Relaxed structures from a DFT study of octafluorocyclobutane adsorbed on bare Ta(110)

They can include metastable forms and reference structures, such as a clean host or a free molecule. Learned potentials proposed many of the starting structures, and made any amorphous part.

A slab (C4F8Ta64), relaxed in r2SCAN+rVV10 with the first 32 atoms held:
76
Lattice="11.4097 0 0 -3.8032 10.7572 0 0 0 28" pbc="T T F"
Ta 0.951 1.345 5
Ta 3.803 1.345 5
Ta 6.656 1.345 5
Ta 9.508 1.345 5
Ta 0 4.034 5
Ta 2.852 4.034 5
Ta 5.705 4.034 5
Ta 8.557 4.034 5
Ta -0.951 6.723 5
Ta 1.902 6.723 5
Ta 4.754 6.723 5
Ta 7.606 6.723 5
Ta -1.902 9.412 5
Ta 0.951 9.412 5
Ta 3.803 9.412 5
Ta 6.656 9.412 5
Ta 0 0 7.329
Ta 2.852 0 7.329
Ta 5.705 0 7.329
Ta 8.557 0 7.329
Ta -0.951 2.689 7.329
Ta 1.902 2.689 7.329
Ta 4.754 2.689 7.329
Ta 7.606 2.689 7.329
Ta -1.902 5.379 7.329
Ta 0.951 5.379 7.329
Ta 3.803 5.379 7.329
Ta 6.656 5.379 7.329
Ta -2.852 8.068 7.329
Ta 0 8.068 7.329
Ta 2.852 8.068 7.329
Ta 5.705 8.068 7.329
Ta 0.951 1.345 9.648
Ta 3.803 1.345 9.649
Ta 6.655 1.345 9.65
Ta 9.508 1.346 9.649
Ta -0.001 4.034 9.649
Ta 2.852 4.035 9.65
Ta 8.557 4.035 9.65
Ta -0.951 6.724 9.65
Ta -1.901 9.414 9.649
Ta 0.951 9.413 9.65
Ta 6.656 9.413 9.649
Ta 5.705 4.035 9.65
Ta 1.901 6.724 9.65
Ta 4.754 6.724 9.651
Ta 7.606 6.723 9.65
Ta 3.802 9.413 9.65
Ta 0.001 0.001 11.882
Ta 2.852 0.001 11.887
Ta 5.703 0.003 11.887
Ta 8.556 0.006 11.881
Ta -0.951 2.69 11.887
Ta 1.901 2.69 11.883
Ta 4.755 2.687 11.884
Ta 7.607 2.69 11.887
Ta -1.901 5.379 11.887
Ta 0.946 5.379 11.882
Ta 3.803 5.378 11.883
Ta 6.661 5.376 11.885
Ta -2.848 8.069 11.883
Ta -0.002 8.069 11.887
Ta 2.846 8.073 11.884
Ta 5.707 8.07 11.881
F 3.685 5.397 15.203
F 5.7 8.335 15.165
F 6.322 5.754 15.446
F 3.057 7.99 15.364
C 5.307 7.807 16.336
C 4.051 5.974 16.359
C 5.595 6.265 16.444
C 3.762 7.52 16.398
F 5.781 8.537 17.343
F 3.554 5.287 17.385
F 3.208 7.915 17.547
F 6.122 5.918 17.621

A slab (C4F8Ta64), relaxed in r2SCAN+rVV10 with the first 32 atoms held:
76
Lattice="11.4097 0 0 -3.8032 10.7572 0 0 0 28" pbc="T T F"
Ta 0.951 1.345 5
Ta 3.803 1.345 5
Ta 6.656 1.345 5
Ta 9.508 1.345 5
Ta 0 4.034 5
Ta 2.852 4.034 5
Ta 5.705 4.034 5
Ta 8.557 4.034 5
Ta -0.951 6.723 5
Ta 1.902 6.723 5
Ta 4.754 6.723 5
Ta 7.606 6.723 5
Ta -1.902 9.412 5
Ta 0.951 9.412 5
Ta 3.803 9.412 5
Ta 6.656 9.412 5
Ta 0 0 7.329
Ta 2.852 0 7.329
Ta 5.705 0 7.329
Ta 8.557 0 7.329
Ta -0.951 2.689 7.329
Ta 1.902 2.689 7.329
Ta 4.754 2.689 7.329
Ta 7.606 2.689 7.329
Ta -1.902 5.379 7.329
Ta 0.951 5.379 7.329
Ta 3.803 5.379 7.329
Ta 6.656 5.379 7.329
Ta -2.852 8.068 7.329
Ta 0 8.068 7.329
Ta 2.852 8.068 7.329
Ta 5.705 8.068 7.329
Ta 0.951 1.345 9.649
Ta 0 4.034 9.648
Ta 2.852 4.033 9.649
Ta 5.705 4.034 9.65
Ta 8.557 4.035 9.649
Ta -0.952 6.723 9.649
Ta 3.803 1.344 9.65
Ta 6.655 1.345 9.651
Ta 9.508 1.344 9.65
Ta 1.902 6.724 9.65
Ta 4.754 6.724 9.651
Ta 7.606 6.724 9.65
Ta -1.902 9.413 9.651
Ta 0.951 9.413 9.651
Ta 3.803 9.412 9.652
Ta 6.655 9.413 9.651
Ta 0.003 0.002 11.885
Ta 2.85 0.001 11.888
Ta 5.7 0.004 11.884
Ta 8.558 -0.001 11.886
Ta -0.95 2.69 11.882
Ta 1.901 2.689 11.887
Ta 4.753 2.691 11.887
Ta 7.605 2.695 11.881
Ta -1.902 5.379 11.887
Ta 0.95 5.378 11.882
Ta 3.804 5.373 11.881
Ta 6.657 5.378 11.887
Ta -2.852 8.067 11.888
Ta -0.005 8.067 11.884
Ta 2.852 8.068 11.887
Ta 5.709 8.065 11.884
F 8.373 0.14 15.22
F 2.896 7.953 15.162
F 2.408 10.581 15.448
F 5.036 8.269 15.541
C 3.794 8.645 15.871
C 3.625 10.206 15.864
C 3.571 8.645 17.425
C 3.735 10.206 17.431
F 2.326 8.273 17.748
F 4.954 10.579 17.843
F 6.601 0.134 18.08
F 4.459 7.96 18.141

A slab (C4F8Ta64), relaxed in r2SCAN+rVV10 with the first 32 atoms held:
76
Lattice="11.4097 0 0 -3.8032 10.7572 0 0 0 28" pbc="T T F"
Ta 0.951 1.345 5
Ta 3.803 1.345 5
Ta 6.656 1.345 5
Ta 9.508 1.345 5
Ta 0 4.034 5
Ta 2.852 4.034 5
Ta 5.705 4.034 5
Ta 8.557 4.034 5
Ta -0.951 6.723 5
Ta 1.902 6.723 5
Ta 4.754 6.723 5
Ta 7.606 6.723 5
Ta -1.902 9.412 5
Ta 0.951 9.412 5
Ta 3.803 9.412 5
Ta 6.656 9.412 5
Ta 0 0 7.329
Ta 2.852 0 7.329
Ta 5.705 0 7.329
Ta 8.557 0 7.329
Ta -0.951 2.689 7.329
Ta 1.902 2.689 7.329
Ta 4.754 2.689 7.329
Ta 7.606 2.689 7.329
Ta -1.902 5.379 7.329
Ta 0.951 5.379 7.329
Ta 3.803 5.379 7.329
Ta 6.656 5.379 7.329
Ta -2.852 8.068 7.329
Ta 0 8.068 7.329
Ta 2.852 8.068 7.329
Ta 5.705 8.068 7.329
Ta 0.951 1.345 9.65
Ta 6.656 1.344 9.65
Ta 9.508 1.344 9.649
Ta 0 4.034 9.65
Ta 5.705 4.034 9.649
Ta 8.558 4.034 9.649
Ta -0.95 6.723 9.65
Ta 1.902 6.724 9.65
Ta 4.755 6.724 9.65
Ta 7.607 6.724 9.649
Ta 0.951 9.412 9.65
Ta 3.803 9.412 9.65
Ta 6.656 9.412 9.649
Ta 3.803 1.345 9.651
Ta 2.853 4.034 9.651
Ta -1.902 9.412 9.65
Ta -0.001 -0.001 11.883
Ta 2.853 -0.001 11.884
Ta 8.558 -0.001 11.887
Ta 1.899 2.691 11.884
Ta 4.756 2.689 11.882
Ta 7.613 2.689 11.884
Ta 10.454 2.69 11.884
Ta -1.902 5.38 11.887
Ta 0.947 5.383 11.883
Ta 3.803 5.38 11.884
Ta 6.657 5.379 11.883
Ta -2.853 8.068 11.887
Ta 0 8.068 11.887
Ta 2.853 8.068 11.888
Ta 5.705 8.068 11.886
Ta 1.907 10.752 11.882
F 5.055 2.449 15.195
F 1.699 2.788 15.199
F 3.171 0.575 15.536
F 3.583 4.641 15.651
C 4.477 2.474 16.409
C 2.274 2.696 16.411
C 3.264 1.48 16.511
C 3.487 3.683 16.574
F 5.402 2.353 17.356
F 1.345 2.764 17.361
F 3.205 0.88 17.706
F 3.542 4.214 17.8

A slab (C4F8Ta64), relaxed in r2SCAN+rVV10 with the first 32 atoms held:
76
Lattice="11.4097 0 0 -3.8032 10.7572 0 0 0 28" pbc="T T F"
Ta 0.951 1.345 5
Ta 3.803 1.345 5
Ta 6.656 1.345 5
Ta 9.508 1.345 5
Ta 0 4.034 5
Ta 2.852 4.034 5
Ta 5.705 4.034 5
Ta 8.557 4.034 5
Ta -0.951 6.723 5
Ta 1.902 6.723 5
Ta 4.754 6.723 5
Ta 7.606 6.723 5
Ta -1.902 9.412 5
Ta 0.951 9.412 5
Ta 3.803 9.412 5
Ta 6.656 9.412 5
Ta 0 0 7.329
Ta 2.852 0 7.329
Ta 5.705 0 7.329
Ta 8.557 0 7.329
Ta -0.951 2.689 7.329
Ta 1.902 2.689 7.329
Ta 4.754 2.689 7.329
Ta 7.606 2.689 7.329
Ta -1.902 5.379 7.329
Ta 0.951 5.379 7.329
Ta 3.803 5.379 7.329
Ta 6.656 5.379 7.329
Ta -2.852 8.068 7.329
Ta 0 8.068 7.329
Ta 2.852 8.068 7.329
Ta 5.705 8.068 7.329
Ta 0.951 1.345 9.65
Ta 3.803 1.344 9.65
Ta 9.508 1.344 9.649
Ta 0 4.034 9.65
Ta 5.705 4.034 9.65
Ta 8.557 4.034 9.649
Ta -0.951 6.724 9.65
Ta 4.754 6.724 9.65
Ta 7.607 6.724 9.649
Ta 0.951 9.413 9.65
Ta 3.803 9.413 9.65
Ta 6.656 9.413 9.649
Ta 6.655 1.345 9.65
Ta 2.852 4.034 9.651
Ta 1.902 6.723 9.651
Ta -1.902 9.413 9.65
Ta 0 0 11.886
Ta 2.852 0 11.888
Ta 5.705 0 11.888
Ta 8.558 0 11.886
Ta 1.902 2.689 11.884
Ta 4.758 2.685 11.883
Ta 7.607 2.689 11.887
Ta 10.458 2.689 11.883
Ta 0.948 5.38 11.883
Ta 3.806 5.378 11.883
Ta 6.661 5.378 11.884
Ta 9.503 5.379 11.884
Ta -2.853 8.069 11.887
Ta -0.005 8.073 11.883
Ta 2.852 8.069 11.884
Ta 5.706 8.068 11.883
F 4.045 5.163 15.215
F 0.686 5.626 15.213
F 2.087 3.375 15.589
F 2.644 7.413 15.598
C 3.462 5.241 16.423
C 1.268 5.544 16.422
C 2.214 4.295 16.548
C 2.516 6.49 16.552
F 4.378 5.113 17.379
F 0.35 5.668 17.377
F 2.134 3.72 17.753
F 2.594 7.059 17.76

A slab (C4F8Ta64), relaxed in rev-vdW-DF2 with the first 32 atoms held:
76
Lattice="11.4314 0 0 -3.8105 10.7776 0 0 0 28.0532" pbc="T T F"
Ta 0.953 1.348 5.01
Ta 3.81 1.348 5.01
Ta 6.669 1.348 5.01
Ta 9.526 1.348 5.01
Ta 0 4.042 5.01
Ta 2.857 4.042 5.01
Ta 5.716 4.042 5.01
Ta 8.573 4.042 5.01
Ta -0.953 6.736 5.01
Ta 1.906 6.736 5.01
Ta 4.763 6.736 5.01
Ta 7.621 6.736 5.01
Ta -1.906 9.43 5.01
Ta 0.953 9.43 5.01
Ta 3.81 9.43 5.01
Ta 6.669 9.43 5.01
Ta 0 0 7.343
Ta 2.857 0 7.343
Ta 5.716 0 7.343
Ta 8.573 0 7.343
Ta -0.953 2.694 7.343
Ta 1.906 2.694 7.343
Ta 4.763 2.694 7.343
Ta 7.621 2.694 7.343
Ta -1.906 5.389 7.343
Ta 0.953 5.389 7.343
Ta 3.81 5.389 7.343
Ta 6.669 5.389 7.343
Ta -2.857 8.083 7.343
Ta 0 8.083 7.343
Ta 2.857 8.083 7.343
Ta 5.716 8.083 7.343
Ta 0.953 1.347 9.668
Ta 3.811 1.347 9.668
Ta 6.668 1.347 9.668
Ta 9.526 1.348 9.668
Ta -0.001 4.042 9.668
Ta 2.858 4.041 9.668
Ta 5.716 4.042 9.668
Ta 8.573 4.042 9.668
Ta -0.953 6.736 9.668
Ta 1.905 6.736 9.668
Ta 4.763 6.736 9.668
Ta 7.621 6.736 9.668
Ta -1.905 9.431 9.668
Ta 0.953 9.43 9.668
Ta 3.81 9.431 9.668
Ta 6.668 9.431 9.668
Ta 0 0 11.902
Ta 2.858 0 11.904
Ta 5.715 0.001 11.904
Ta 8.573 0.002 11.902
Ta -0.953 2.695 11.904
Ta 1.905 2.694 11.902
Ta 4.764 2.692 11.902
Ta 7.621 2.694 11.904
Ta -1.905 5.389 11.904
Ta 0.951 5.389 11.902
Ta 3.81 5.389 11.899
Ta 6.671 5.387 11.901
Ta -2.856 8.083 11.902
Ta -0.001 8.083 11.904
Ta 2.855 8.085 11.902
Ta 5.716 8.084 11.899
F 3.812 5.236 15.403
F 5.767 8.204 15.398
F 6.46 5.619 15.647
F 3.119 7.821 15.649
C 4.176 5.788 16.581
C 5.405 7.654 16.579
C 5.723 6.106 16.662
C 3.858 7.336 16.664
F 3.695 5.056 17.597
F 5.89 8.387 17.593
F 6.269 5.748 17.84
F 3.316 7.695 17.843

A slab (C4F8Ta64), relaxed in vdW-DF2 with the first 32 atoms held:
76
Lattice="11.7143 0 0 -3.9048 11.0444 0 0 0 28.7476" pbc="T T F"
Ta 0.976 1.381 5.134
Ta 3.905 1.381 5.134
Ta 6.834 1.381 5.134
Ta 9.762 1.381 5.134
Ta 0 4.142 5.134
Ta 2.928 4.142 5.134
Ta 5.857 4.142 5.134
Ta 8.786 4.142 5.134
Ta -0.976 6.902 5.134
Ta 1.953 6.902 5.134
Ta 4.881 6.902 5.134
Ta 7.809 6.902 5.134
Ta -1.953 9.663 5.134
Ta 0.976 9.663 5.134
Ta 3.905 9.663 5.134
Ta 6.834 9.663 5.134
Ta 0 0 7.525
Ta 2.928 0 7.525
Ta 5.857 0 7.525
Ta 8.786 0 7.525
Ta -0.976 2.761 7.525
Ta 1.953 2.761 7.525
Ta 4.881 2.761 7.525
Ta 7.809 2.761 7.525
Ta -1.953 5.523 7.525
Ta 0.976 5.523 7.525
Ta 3.905 5.523 7.525
Ta 6.834 5.523 7.525
Ta -2.928 8.283 7.525
Ta 0 8.283 7.525
Ta 2.928 8.283 7.525
Ta 5.857 8.283 7.525
Ta 0.976 1.381 9.907
Ta 3.905 1.38 9.906
Ta 6.833 1.38 9.907
Ta 9.762 1.381 9.906
Ta 0 4.141 9.906
Ta 2.928 4.141 9.906
Ta 5.857 4.141 9.906
Ta 8.786 4.142 9.907
Ta -0.976 6.903 9.906
Ta 1.952 6.903 9.907
Ta 4.881 6.903 9.906
Ta 7.81 6.903 9.906
Ta -1.952 9.664 9.906
Ta 0.976 9.664 9.907
Ta 3.905 9.664 9.907
Ta 6.834 9.665 9.906
Ta 0 0 12.192
Ta 2.929 0 12.193
Ta 5.857 0 12.194
Ta 8.785 0.002 12.192
Ta -0.976 2.761 12.193
Ta 1.952 2.761 12.192
Ta 4.882 2.759 12.191
Ta 7.81 2.76 12.194
Ta -1.952 5.522 12.194
Ta 0.974 5.522 12.192
Ta 3.904 5.521 12.187
Ta 6.837 5.52 12.19
Ta -2.926 8.284 12.191
Ta 0 8.283 12.194
Ta 2.926 8.285 12.191
Ta 5.858 8.284 12.186
F 3.9 5.356 15.76
F 6.015 8.373 15.756
F 6.583 5.726 15.897
F 3.336 8.002 15.934
C 4.322 5.939 16.926
C 5.613 7.78 16.923
C 5.889 6.214 16.966
C 4.048 7.504 16.987
F 3.842 5.236 17.986
F 6.111 8.473 17.981
F 6.479 5.801 18.123
F 3.476 7.906 18.157
